1. afwillite (Ca3Si2O6(OH)2·2H2O): DFT-r2SCAN distance to the next valence band 0.00 eV
2. Sr2Nb2O5N (P4/mmm): DFT-r2SCAN interband ε2 (3 eV) 0.47, interband ε2 (5 eV) 3.9
3. PtSiS (P213): DFT-r2SCAN calculated least direct gap 1.84 eV, calculated band gap with spin-orbit coupling 1.58 eV
4. C8H7ClO3 (P21): r2SCAN+rVV10 nearest neighbours (H–O) 0.98 Å, nearest neighbours (C–H) 1.08 Å, nearest neighbours (C–O) 1.22 Å, nearest neighbours (C–C) 1.39 Å, nearest neighbours (C–Cl) 1.74 Å
5. CaRuB2O6 (R-3, #148): DFT-r2SCAN largest spin moment within a sphere 1.18 μB
6. TiAgLiF6 (P-31c, #163): DFT-r2SCAN formation energy -3.04 eV/atom
7. Ce4PbS8 (C2/m, #12): r2SCAN+rVV10 electrons per atom (filled shells, S 3p) 4.5, band centre from the Fermi level (filled shells, S 3p) -2.42 eV
8. ZrNa2Sb2Se6 (C2/m, #12): r2SCAN+rVV10 electron density of states mass 3.4 m_e, effective density of conduction states at 300 K 1.5e+20 per cm³, distance to the next conduction band 0.10 eV, hole mass 0.28 m_e, hole density of states mass 0.88 m_e, effective density of valence states at 300 K 2.1e+19 per cm³